formula; space group; case; functional; remark; result
BaAl4S7; Pmn21; Al vacancy, site 4b at 0.25 0.18 0.42; hybrid DFT (HSE06); -; "(+3/+2) level relative to the valence band maximum 0.36 eV; (+3/+2) level's depth below the conduction band minimum 3.79 eV; (+2/+1) level relative to the valence band maximum 0.54 eV; (+2/+1) level's depth below the conduction band minimum 3.61 eV; (+1/-1) level relative to the valence band maximum 1.40 eV; (+1/-1) level's depth below the conduction band minimum 2.75 eV"
RbSmO2; R-3m, No. 166; point defect N_{O}, in the growth that favours it most; r2SCAN with HSE06 band edges; -; formation energy ΔEf with the Fermi level at the center of the bandgap 2.21 eV
2H-MoSe2; -; point defect Va_{Se}⁰, Se-rich; r2SCAN+rVV10; -; E_f 3.04 eV
TaPd; P4/nmm, No. 129; dilute Cu solute; DFT (r2SCAN); "it replaces Pd; with a chemical potential of -0.69 eV for the replaced atom"; solution energy relative to the elemental solute 0.25 eV